Calculated properties

Calculations on O atom transfer from adsorbed CH₃C(CH₃)O to the Al-terminated Al₃Ti(110) surface, leaving CH₃CCH₃* with RPBE//rev-vdW-DF2 (remark: not checked against measurements) yield a reaction energy relative to isolated adsorbed species, without coadsorbate interactions of -1.22 eV.

Calculations on Al(C2H5)Cp adsorbed on Al/Co-terminated CoAl(110) with RPBE//rev-vdW-DF2 (remark: the same calculation in rev-vdW-DF2 missed its lab check) yield a reaction energy of formation from solid aluminum, gaseous CH₄ and gaseous H₂ of 6.74 eV.

With ωB97M(2)//PBE0-D3(BJ), we obtain for the gas-phase reaction Ru(CH2CHCHCH2)(CO)3 → Ru(CO)3 + CH2CHCHCH2 (remark: not checked against measurements) an enthalpy of reaction at 298 K of 303.3 kJ/mol.

With r2SCAN on r2SCAN+rVV10 geometries, we obtain for an F atom (bonded to Cl; one of 2 alike) of intact adsorbed ClF3 on amorphous HfO₂ with 6.7 OH groups/nm² (coverage 0.84 per nm²) (remark: one small patch, and a learned potential made the glass; at best metastable, as a reacted form is lower; less sure, as electrons probably drifted into a level that the hole pulls down) a Bader atomic charge q(F) in the core-hole final state, hole charge counted of 0.08 e and a screening electrons gained by the adsorbate with the core hole (Bader count, which overstates charge transfer) of 0.46.

With scalar-relativistic MP2, we obtain for a neutral Zr atom interacting with a neutral In atom in vacuum (lowest electronic state found, head-on collision, by centre-of-mass energy) (remark: not checked against measurements; less sure, as one determinant describes the pair poorly) a minimum approach distance at an energy of 10 eV of 1.785 Å.

Calculations on a Rhᵢ center in c-Si (net spin 1 μB at charge 0 and 0 μB at charge -1) with DFT (r2SCAN) (remark: such energies were too low in their lab check) yield a vertical optical emission energy, conduction band to defect, charge 0 before capture of 0.40 eV, a vertical photoionisation energy for electron release from charge state -1 of 0.56 eV, a vertical emission energy for recombination of a valence band hole with the defect in charge state -1 of 0.22 eV and a vertical hole photoionization energy of the defect in charge state 0 of 0.38 eV.

Calculations on Sc on In's site in bixbyite In2O3 (Ia-3) (on the In site with 6 O neighbours at a mean 2.19 Å, net spin 1 μB at charge +1 and 0 μB at charge 0) with HISS (remark: such barriers missed their lab check, and real ones can be far lower) yield a classical barrier for electron capture at charge state +1 (configuration-coordinate diagram) of 0.38 eV.

Calculations on the reaction CH2C* → CH2* + C* on Mo/Si-terminated tetragonal MoSi2(110) with harmonic transition-state theory on RPBE//rev-vdW-DF2 yield a log10 k_fwd (s⁻¹) at 200 °C of -7.2, a log10 k_fwd (s⁻¹) at 300 °C of -3.6, a log10 k_fwd (s⁻¹) at 400 °C of -1.2 and a log₁₀(k_−1/s⁻¹), reverse step, per site with θ = 1 for each reacting adsorbate, T = 300 °C of 1.0.